- Tl2Sb2O9P2(101) slab (#18): r²SCAN E_surf 0.23 J/m²
- CaO2(10-1) slab (#15): r²SCAN E_surf 0.55 J/m²
- BiCs4Sb3(001) slab (#2): r²SCAN E_surf 0.13 J/m²
- MoO3(011) slab (#7): r²SCAN E_surf 0.50 J/m²
- BaLaAlGeO6 (F-43m), (211) surface: r²SCAN E_surf 1.09 J/m²
- AgCa3HClF3(001) slab (#44): r²SCAN E_surf 0.06 J/m²
- SnZnNaSb(110) slab (#19): r²SCAN E_surf 0.39 J/m²
- HgMg3Se4(110) slab (#215): r2SCAN+rVV10 E_surf 0.55 J/m²
- Cd3ZnSe4 (P-43m), (331) surface: r2SCAN+rVV10 E_surf 0.61 J/m²
- InZnSbTe(110) slab (#29): r²SCAN E_surf 0.34 J/m²
- WSr3O6(101) slab (#14): r²SCAN E_surf 1.03 J/m²
- Zn8Hg9Ca2(20-25) slab (#166): r²SCAN E_surf 0.42 J/m²
- W6BaBr3Cl11(10-10) slab (#159): r²SCAN E_surf 0.17 J/m²
- NiBa2TeO6(0001) slab (#164): r2SCAN+U E_surf 0.98 J/m²
- Nb2GaScO8(001) slab (#8): r²SCAN E_surf 0.64 J/m²
- (C2H6)(CH4)(HCl)2(PBrF2) (#2), (21-1) slab: r2SCAN+rVV10 (remark: perhaps lowered by a distortion) E_surf 0.08 J/m²